r²SCAN gives AgAuS2 in C2/m a formation enthalpy of -0.14 eV atom⁻¹. HSE gives Pd2PtTe6 in R-3 (remark: doubtful: it includes the strain energy of another functional's geometry) a formation enthalpy of -0.43 eV atom⁻¹.